DFT results

With rev-vdW-DF2, we obtain for Cu1 O6 Si2 Sn1 (R-3) an E_form of -2.04 eV/atom.